Calculated properties

Within r2SCAN+U+rVV10, Fe2H2Br7 (P1) is found to have a computed least direct gap of 1.76 eV.

Within r2SCAN, LaPdAl₃ (I4̄m2, No. 119) is found to have a field gradient Vzz (La) of 3.47 ×10²¹ V/m², a field gradient's asymmetry (La) of 0.00, a quadrupole coupling size (La) of 17.3 MHz, a highest NQR line (La) of 3.70 MHz, a field gradient Vzz (Pd) of -3.30 ×10²¹ V/m² and a field gradient's asymmetry (Pd) of 0.00.

CdSnF₆ (R3̄, No. 148) was studied in r2SCAN, where its shear modulus equals 16.2 GPa, its Young's modulus equals 37.2 GPa, its Poisson ratio equals 0.15, its density equals 4.78 g/cm³, its hydrostatic bulk modulus equals 14.1 GPa and its universal anisotropy index equals 6.1.

NpHCl6 (P-1) was studied in r2SCAN+rVV10 shifted to the HSE06 gap, where its onset of direct absorption at 1 per μm equals 3.48 eV, its computed onset above band gap equals 0.63 eV, its onset of direct absorption at 10 per μm equals 3.61 eV, its direct absorption at 589 nm equals 0.00 per μm and its efficiency of an ideal solar cell 0.5 μm thick by direct absorption equals 2.3 %.

BaTi₄Te₈ (R3̄m, No. 166) was studied in r2SCAN+rVV10, where its shear modulus equals 16.1 GPa, its Young's modulus equals 40.6 GPa, its Poisson ratio equals 0.26, its density equals 5.16 g/cm³, its hydrostatic bulk modulus equals 26.8 GPa and its universal anisotropy index equals 1.5.

Within r2SCAN, Ca₂CeTaN₄ (P2/m, No. 10) is found to have a formation energy of -1.46 eV/atom.

Y₂NiRh (Amm2, No. 38) was studied in r2SCAN (remark: metallic, and in good metals electrons carry most of the heat), where its bulk over shear modulus equals 2.97, its longitudinal sound speed equals 4.39 km/s, its transverse sound speed equals 2.12 km/s, its mean sound speed equals 2.38 km/s, its Debye temperature equals 258 K and its minimum lattice thermal conductivity equals 0.64 W/(m K).

Within r2SCAN, FePd₂Pt (P2₁/m, No. 11) is found to have a states at the Fermi level of 0.56 per eV per atom.

Ce₃CdAlS₇ (P6₃, No. 173) was studied in r2SCAN, where its volume equals 23.1 Å³/atom.

Cu3Ag3Zn2 (Pm) was studied in r2SCAN, where its interband ε2 (3 eV) equals 5.2 and its interband ε2 (5 eV) equals 4.1.

Cs₂IrBr₆ (Fm3̄m, No. 225) was studied in HSE06, where its computed band gap equals 1.03 eV.

C₄H₁₂N₄O₇Zn (P1̄, No. 2) was studied in r2SCAN+rVV10, where its mean Bader charge (Zn) equals 1.31 e, its mean Bader charge (C) equals 0.40 e, its mean Bader charge (O) equals -0.66 e, its mean Bader charge (N) equals -0.13 e and its mean Bader charge (H) equals 0.18 e.

Within r2SCAN, Ba₂PtIn₃ (Cm, No. 8) is found to have a formation energy of -0.69 eV/atom.

Within r2SCAN+rVV10, Ba₄OS₃ (Pmm2, No. 25) is found to have a mean Bader basin volume (Ba) of 27.7 Å³, a mean Bader basin volume (O) of 22.7 Å³ and a mean Bader basin volume (S) of 35.9 Å³.

CeNi₅B₂ (Immm, No. 71) was studied in r2SCAN, where its states at the Fermi level equals 0.54 per eV per atom.

ErFe₄Ge₂ (P4₂/mnm, No. 136) was studied in r2SCAN, where its electrons per atom (filled shells, Ge 4p) equals 3.3 and its band centre from the Fermi level (filled shells, Ge 4p) equals -3.59 eV.

Ta8N (P42/mnm) was studied in r2SCAN, where its electrons per atom (filled shells, Ta 5d) equals 3.9, its band centre from the Fermi level (filled shells, Ta 5d) equals -1.88 eV, its electrons per atom (filled shells, N 2p) equals 4.1 and its band centre from the Fermi level (filled shells, N 2p) equals -6.14 eV.

Within r2SCAN+rVV10, ordered Rb₁.₅Li₀.₅PaS₃ (C2/m, No. 12) is found to have a nearest neighbours (Pa–S) of 2.75 Å, a nearest neighbours (Li–S) of 2.84 Å and a nearest neighbours (Rb–S) of 3.27 Å.

Within r2SCAN+rVV10, ordered LaAs₀.₂₅P₀.₇₅ (Cmmm, No. 65) is found to have an electrons per atom (filled shells, La 5d) of 1.9, an electrons per atom (filled shells, La 4f) of 0.2, a band centre from the Fermi level (filled shells, La 4f) of -1.14 eV, an electrons per atom (filled shells, As 4s) of 1.6, a band centre from the Fermi level (filled shells, As 4s) of -9.46 eV and an electrons per atom (filled shells, As 4p) of 3.9.

Within r2SCAN+rVV10, MgHPO3·6H2O (R3) is found to have a bulk over shear modulus of 3.02, a longitudinal sound speed of 5.68 km/s, a transverse sound speed of 2.72 km/s, a mean sound speed of 3.06 km/s, a Debye temperature of 450 K and a minimum lattice thermal conductivity of 1.5 W/(m K).

NbIBrCl2 (Immm) was studied in r2SCAN+rVV10, where its electron density of states mass equals 3.9 m_e, its effective density of conduction states at 300 K equals 1.9e+20 per cm³, its distance to the next conduction band equals 0.24 eV, its hole mass equals 7.4 m_e, its hole density of states mass equals 15 m_e and its effective density of valence states at 300 K equals 1.4e+21 per cm³.

Within r2SCAN, NiPdAl (P4/nmm, No. 129) is found to have a permittivity at 633 nm (ε1) of -2.0 and a permittivity at 633 nm (ε2) of 19.

CoSn₈ (P6̄2m, No. 189) was studied in r2SCAN, where its unscreened plasma energy of free electrons equals 5.08 eV, its least unscreened plasma energy over polarisations equals 4.38 eV, its lowest plasmon equals 14.14 eV, its plasmonic quality −ε1/ε2 at 633 nm equals 0.59, its sunlight absorbed by an opaque piece equals 25 % and its daylight through a 10 nm film equals 10 %.

Within r2SCAN, Na₃La₂US₆ (C2/m, No. 12) is found to have a formation energy of -2.00 eV/atom.